We ran DFT-r2SCAN on the (11-20) surface of AgCuAl4 in P3m1 (5.7 Å film) (remark: doubtful: the cells may differ in a second way, such as a distortion that only some of them made, so their differences needn't come from the stated change) and found that its surface energy σ is 1.0 J/m².